Simulation summary

crystal & symmetry & case & method & result \\
\hline
Sc2AuCuGe2 & P3m1 & - & AM05 & N(E) within ~0.2 eV of E_F 0.229 states/eV per atom \\
CaLa2Ir & #160 & at 6 GPa & DFT (PBEsol) & N(E) within ~0.2 eV of E_F 1.154 states/eV per atom; average v_F 2.558 10⁵ m/s \\